Within r2SCAN ΔSCF on r2SCAN+rVV10 geometries, an F atom (bonded to Zr of the surface) of reacted XeF2 (split into Xe (on Zr) and 2 × F (on Zr)) on bare (-111) surface of monoclinic ZrO2 (coverage = 0.75/nm2) (remark: its lab check passed, but had no case like this; other products may be lower) is found to have a binding energy Eb of the fluorine 1s level with respect to the vacuum level of the surface without adsorbates (calibrated to one measured line) of 688.67 eV.
An In atom (bonded to 5 O and 1 H; to 5 O without the defect; 2.17 Å from the defect) at interstitial H (charge -1; as H on metal; nearest metals In at 1.8 Å, In at 2.2 Å, Ga at 2.9 Å, In at 3.0 Å and Zn at 3.7 Å) in amorphous phase of In-Ga-Zn-O with 3:1:1 cation stoichiometry was studied in LAK on r2SCAN geometries (remark: such values missed their lab check, which had only other elements; a learned potential made the glass; usually not the lowest form at this charge; includes a lasting rearrangement of the glass; the sign means little, as η is near 1), where its indium-115 quadrupolar coupling C_Q equals -292 MHz.
Within r2SCAN-D4//ωB97X-D3(BJ), the gas-phase dissociative ionization e⁻ + SnEt3Cl → SnEt3⁺ + Cl + 2 e⁻ (remark: not checked against measurements) is found to have a thermodynamic threshold energy at 0 K of 10.41 eV.
Within PBEsol on HSE06 geometries, Ga on Si's site next to interstitial H in α-quartz SiO2 (space group P3221) (charge -1, spin 1/2, about C1 symmetry, nucleus: H with 1 O at 0.98 Å, part of the defect, 2.51 Å from the atom with the most spin) (remark: this charge is never the stable one) is found to have a ¹H isotropic hyperfine coupling constant of 0.25 MHz, a T(¹H) (A∥ = A_iso + 2T) of 1.70 MHz and a N↑ − N↓ in the atom's Voronoi cell of 0.004 electrons.
the aqueous oxidation of the Si-Si bond of Si(SiH3)F2-SiH3 (a cluster model of silicon) by H2O2 with H3O⁺ (3 additional explicit water molecules, 1 M preassociated etchant, stepwise oxidation) was studied in PBE0-D3(BJ)/SMD//B3LYP-D4 (remark: this method missed its lab check), where its Gibbs energy change ΔG for forming the prereaction complex from the separated reactants at 25 °C equals 24.9 kJ mol⁻¹, its Gibbs energy of the addition intermediate at 25 °C measured from the isolated reactants equals 49.9 kJ mol⁻¹, its ΔG‡ of TS2 for Si–O formation with Si–Si cleavage, O–O cleavage and H transfer at 25 °C, measured from the separated reactants equals 71.3 kJ mol⁻¹ and its free energy of the product complex with respect to the isolated reactants at 25 °C equals -511.0 kJ mol⁻¹.
Within r²SCAN, La_C in 4H-SiC (space group P63mc, no. 186) (at the 2b Wyckoff position with 4 Si nearest neighbours, average distance 1.88 Å) (remark: the spin is unsure) is found to have a number of unpaired electrons (q = +4) of 1, a number of unpaired electrons (q = 0) of 1, a number of unpaired electrons (q = -1) of 0.0, a La local moment for q = +4 (PAW sphere) of 0.17 μ_B and a La local moment for q = 0 (PAW sphere) of 0.04 μ_B.
gaseous GeCl2(thf)⁺ (doublet, cation of: dichloro(tetrahydrofuran)germanium) was studied in ωB97X-D3(BJ), where its Ge–Cl distance (center to ligand) equals 2.106 Å, its Ge–O separation equals 1.909 Å, its θ(Cl–Ge–Cl) equals 115 deg, its smallest angle between Ge–Cl and Ge–O bonds at the same Ge atom equals 101 deg and its largest Cl–Ge–O bond angle equals 102 deg.
Within r2SCAN-D4//ωB97X-D3(BJ), the gas-phase electron-impact dissociative ionization MoH2F4 + e⁻ → H⁺ + MoHF4 + 2e⁻ (remark: not checked against measurements) is found to have a thermodynamic threshold energy at 0 K of 15.32 eV.
Within rev-vdW-DF2, B-doped ferromagnetic Co(0001) (one Co site substituted, 1.9 Å below the surface) (remark: this method missed its lab check on pure metals) is found to have a substitution energy of B for Co (B referenced to gas-phase BH3 minus 3/2 H2, Co to ferromagnetic bulk Co) of -0.09 eV and an energy of segregation from the corresponding site 4.0 Å deep to this site (negative if favorable) of 0.06 eV.
Within B2GP-PLYP-D3(BJ)//ωB97X-D3(BJ), the gas-phase dissociative electron attachment e⁻ + AuCl(PMe3) → AuCl⁻ + PMe3 (remark: not checked against measurements) is found to have a thermodynamic threshold energy at 0 K of 1.17 eV.
the gas-phase fragmentation of LuCl2⁺ to Cl⁺ and neutral LuCl was studied in ωB97M-V//ωB97X-D3(BJ) (remark: not checked against measurements), where its dissociation energy D_0 equals 10.37 eV.
Within rev-vdW-DF2, Nb(CH3)Cl(a) → NbCl(a) + CH3(a) at the Si-terminated NbSi2(10-12) surface (remark: this method puts whole depositions too far uphill) is found to have a ΔE_rxn (species adsorbed separately) of -0.58 eV.
S_Ge at the (111) extrinsic stacking fault in Ge (space group Fd-3m, no. 227) (charge state 0, relative to its bulk site) was studied in r2SCAN (VASP) (remark: not checked against measurements; the reference site may not be converged; a lower structure may be missing), where its site energy at 1.2 Å from the fault center (cubic stacking) equals -0.157 eV, its site energy at 2.0 Å from the fault center (hexagonal stacking) equals -0.230 eV, its site energy at 4.5 Å from the fault center (hexagonal stacking) equals -0.225 eV, its site energy at 5.3 Å from the fault center (cubic stacking) equals -0.150 eV and its site energy at 8.6 Å from the fault center (cubic stacking) equals -0.043 eV.
antiperovskite AlLa3N (after r2SCAN structural relaxation) was studied in r2SCAN + Boltzmann transport with a constant mean free path (remark: this method missed its lab check; without dispersion, so weakly bound layers or chains may lie too far apart; the bands' parts of the mean Hall coefficient nearly cancel, so unequal scattering could change even its sign), where its ordinary Hall effect (OHE) coefficient at 295 K (weak field, negative for electrons) equals -1.55 ×10⁻¹⁰ m³/C.
Within LDA, wurtzite Al0.75Sc0.25N with B on 8.33% of the cation sites ((0001) film at +3% biaxial strain, one quasi-random Al32Sc12B4N48 cell, single domain) (remark: the same calculation in r2SCAN+rVV10 missed its lab check) is found to have a piezoelectric strain coefficient d33,f of a clamped thin film, normal to the film plane of 23.87 pm/V.
Within HSE06 on r2SCAN geometries, Si (space group Fd-3m, no. 227) (under (110)[001] shear, all other stress components relaxed) (remark: on a coarse k-mesh that may miss the band edges) is found to have a bandgap at the r2SCAN peak stress of 0.00 eV.
Within RPBE//rev-vdW-DF2, the reaction Ni(acac)2* → Ni(CH3C(O)CC(CH3)O)(acac)* + H* on Al/Ni-terminated NiAl(110) precovered with 1.8 acac per nm² (1.64 nm² cell, acac: acetylacetonate) (remark: it binds differently on the clean surface) is found to have a difference in gas-referenced transition-state energy between the covered and clean surfaces (covered − clean) of 0.42 eV.
Within r²SCAN, a Ga atom (bonded to 4 O; 3.85 Å from the defect) at an O vacancy (charge +2; the missing O was bonded to 2 In and 2 Zn; nearest metals Zn at 2.3 Å, In at 2.5 Å, Zn at 3.1 Å, Ga at 3.3 Å and In at 3.3 Å) in amorphous InGaZnO4 with a low mass density of 5.24 g cm⁻³ (remark: such values missed their lab check; a learned potential made the glass) is found to have a C_Q(⁷¹Ga) of 15.7 MHz and an asymmetry parameter η of the electric field gradient tensor of 0.72.
Within HSE06-D3(BJ)//r2SCAN+rVV10, the etch step *TiF2 + HF(g) → *TiF2-F + H (on 1 F) (HF splitting its H-F bond) on fluorinated anatase TiO2(101), with 5.2 terminal F and 5.2 bridging F per nm² (1.16 nm² cell) (remark: not checked against measurements) is found to have an E_act (adsorbed reactants → TS) of 0.90 eV and a ΔETS vs. isolated reactants of 0.69 eV.
An O atom (neighbours Ga at 1.85 Å (which has 3 O), Zn at 2.02 Å (4 O), In at 2.18 Å (6 O); 3.07 Å from the defect) at an O vacancy (charge +1; the missing O was bonded to 1 In, 1 Ga and 2 Zn; nearest metals Ga at 1.9 Å, Zn at 2.0 Å, Zn at 2.3 Å, In at 2.8 Å and Ga at 3.5 Å) in amorphous In-Ga-Zn oxide (In:Ga:Zn = 1:3:6) was studied in LAK on r2SCAN geometries (remark: not checked against measurements; a learned potential made the glass; this form is never the stable one in HSE06), where its contact hyperfine parameter for O-17 equals -44.3 MHz, its principal ¹⁷O HFCC (smallest in magnitude) equals -28.0 MHz, its intermediate-magnitude ¹⁷O A-tensor principal component equals -28.4 MHz and its principal ¹⁷O hyperfine coupling constant of largest magnitude equals -76.6 MHz.
Al0.83Sc0.17N, layered hexagonal, buckling suppressed by constraint, Lu dopant on 16.7% of cation sites (fully relaxed, single Al32Sc8Lu8N48 SQS) was studied in r2SCAN+rVV10 (remark: not checked against measurements), where its lattice parameter a equals 3.455 Å and its unit-cell edge c equals 4.368 Å.
An In atom (neighbours O at 2.05, 2.07, 2.13, 2.26, 2.27 and 2.45 Å; nearest metal Ga at 3.07 Å; 3.56 Å from the defect) at an O vacancy holding two H (charge +1; as two H on metals; the missing O was bonded to 3 In and 1 Zn; nearest metals In at 2.0 Å, Zn at 2.1 Å, In at 2.3 Å, In at 2.5 Å and Zn at 3.6 Å) in amorphous phase of In-Ga-Zn-O with 2:1:2 cation stoichiometry was studied in r²SCAN (remark: a learned potential made the glass; the structure isn't a minimum in HSE06; this method's Ga and In couplings were 30 to 70% too small in two measured radicals; the isotropic part lacks core polarization; this form is never the stable one in HSE06), where its ¹¹⁵In isotropic hyperfine coupling constant equals -47.5 MHz, its principal value of A(¹¹⁵In) with the smallest magnitude equals -46.6 MHz, its ¹¹⁵In A-tensor principal value (middle by absolute value) equals -47.6 MHz and its ¹¹⁵In HFCC (largest-magnitude principal component) equals -48.2 MHz.
a single Ge dopant replacing a host atom 2.3 Å under the Pt(111) surface was studied in BEEF-vdW on rescaled rev-vdW-DF2 geometries (remark: the same calculation in rev-vdW-DF2 missed its lab check on pure metals), where its formation energy of substitutional Ge on the Pt site (referenced to the elemental solids) equals -0.99 eV and its energy of segregation from the corresponding site 4.6 Å deep to this site (negative if favorable) equals -0.15 eV.
C2H4 adsorbed on bare TiN(100) (coverage 0.86 per nm², intact) was studied in r2SCAN+rVV10, where its length of the shortest adsorbate-to-surface C-Ti bond equals 2.70 Å, its largest C-C bond length change upon adsorption equals 0.015 Å and its largest change in C-H bond length on adsorption equals -0.001 Å.
Within GGA-PBEsol, anatase TiO2 with 1 In for Ti and 1 interstitial H in 8 formula units (lowest arrangement found, stress-free, space group Cm) (remark: not checked against measurements) is found to have a min. optical phonon freq. at Γ (25 atoms/cell, no NAC) of 57 cm⁻¹ and a max. optical phonon freq. at Γ (25-atom cell, no NAC) of 3280 cm⁻¹.
Within CCSD(T)//PBE0-D3(BJ), the gas-phase reaction SnMe3(NHEt) → SnMe3 + NHEt (remark: not checked against measurements) is found to have a bond strength as the dissociation enthalpy at T = 298 K of 298.0 kJ mol⁻¹.
Within transition-state theory on RPBE//r2SCAN+rVV10, the reaction P (adatom) + Si (top layer) → P (top layer) + Si (adatom) (an adatom's exchange into the top layer) on bare silicon (001) wafer surface, 2×1 reconstructed (slab model with a 2.36 nm² lateral cell) (remark: not checked against measurements; a bare dimer is flat rather than buckled in some state; a lower path may exist; a structure isn't fully relaxed; its electronic state is in doubt; the path was followed in a higher electronic state) is found to have a log10 k (k in s⁻¹) at 400 °C of -0.7, a log10 k (k in s⁻¹) at 600 °C of 2.5, a log10 k (k in s⁻¹) at 800 °C of 4.4 and a log10 k (k in s⁻¹) at 1000 °C of 5.8.
Within rev-vdW-DF2, SiHN(C(CH3)(NCH(CH3)2))(CH(CH3)2)/Cu(111) is found to have a d(N_ads–Cu_surf), shortest of 2.10 Å, a d(Si_ads–Cu_surf), shortest of 2.24 Å, a d(H_ads–Cu_surf), shortest of 1.81 Å, a r_max(C–C), adsorbate-internal bonds of 1.53 Å, a maximum C-N bond length within the adsorbate of 1.50 Å and a N-Si bond length of the adsorbed species of 1.77 Å.
SeCl(SH)⁻(g) → SeCl(g) + SH⁻(g) was studied in ωB97M-V//ωB97X-D3(BJ) (remark: not checked against measurements), where its dissociation energy D_0 equals 1.90 eV.
the surface reaction H2* + Cl* → HCl* + H* on the Si-terminated CoSi2(111) surface was studied in RPBE//rev-vdW-DF2 (remark: not checked against measurements), where its ΔE_rxn (species adsorbed separately) equals 0.26 eV.
Within ωB97M-V//ωB97X-D3(BJ), gaseous S(NMe2) (name: (dimethylamido)sulfur) (remark: not checked against measurements) is found to have an adiabatic IP of 7.71 eV.
The recoil ejection of O from the surface of bare α-MoO3(010) (single recoil event of 7.439 eV, outermost O knocked outward at 0° to the surface normal, 1 O-Mo bond to the substrate, 1.29 nm² supercell at 0 K) was studied in r2SCAN molecular dynamics, where its O height change z(6.2 fs) − z(0) equals 0.53 Å, its O height change z(14.95 fs) − z(0) equals 1.05 Å, its O height change z(28.15 fs) − z(0) equals 1.57 Å and its O height change z(45.93 fs) − z(0) equals 2.05 Å.